{"compound": "Sc4MgCo3", "space_group": "P4/mmm, #123", "method": "r2SCAN", "shear modulus [GPa]": 53.1, "Young's modulus [GPa]": 129, "Poisson ratio": 0.22, "density [g/cm³]": 4.48, "hydrostatic bulk modulus [GPa]": 75.2, "universal anisotropy index": 0.20}
{"compound": "LaFeCuC", "space_group": "P4/nmm", "method": "r2SCAN", "volume [Å³/atom]": 15}
{"compound": "Li9Al4", "space_group": "C2/m, #12", "method": "r2SCAN", "permittivity at 633 nm (ε1)": 3.5, "permittivity at 633 nm (ε2)": 14}
{"compound": "LiCo2P3O10", "space_group": "P21/m, #11", "method": "r²SCAN+U", "distance to the next valence band of its spin [eV]": 0.02}
{"compound": "LiAgS", "space_group": "Fddd", "method": "r2SCAN", "nearest neighbours (Ag–S) [Å]": 2.38, "nearest neighbours (Li–S) [Å]": 2.49}
{"compound": "lacunar spinel GaV4Se8", "space_group": "F-43m", "method": "r2SCAN", "colour CIELAB (L*)": 70, "colour CIELAB (a*)": -3, "colour CIELAB (b*)": 3, "colour CIELAB (C*)": 4}
{"compound": "Sc7CBr12", "space_group": "R3, #146", "method": "r²SCAN+rVV10", "volume [Å³/atom]": 25}
{"compound": "Ca3CrN4", "space_group": "Pmn21, #31", "method": "r²SCAN shifted to the HSE06 gap", "refractive index at 589 nm (along a)": 2.61, "refractive index at 589 nm (along b)": 2.61, "refractive index at 589 nm (along c)": 2.49}
{"compound": "HfZrMoZn", "space_group": "P4mm, #99", "method": "r2SCAN", "states at Fermi level with spin-orbit coupling [per eV per atom]": 0.86}
{"compound": "Tm2Fe2Si2C", "space_group": "C2/m, #12", "method": "r2SCAN", "field gradient Vzz (Fe) [×10²¹ V/m²]": -2.75, "field gradient's asymmetry (Fe)": 0.64, "field gradient Vzz (Si) [×10²¹ V/m²]": 3.60, "field gradient's asymmetry (Si)": 0.77, "field gradient Vzz (C) [×10²¹ V/m²]": -2.94, "field gradient's asymmetry (C)": 0.46}
{"compound": "Zr2RuZn3", "space_group": "R-3m, #166", "method": "r2SCAN", "nearest neighbours (Zn–Zn) [Å]": 2.56, "nearest neighbours (Ru–Zn) [Å]": 2.61, "nearest neighbours (Zr–Ru) [Å]": 3.00}
{"compound": "La6Rh2C", "space_group": "P21/c, #14", "method": "r2SCAN", "mean Bader basin volume (La) [Å³]": 28.0, "mean Bader basin volume (Rh) [Å³]": 33.5, "mean Bader basin volume (C) [Å³]": 17.5}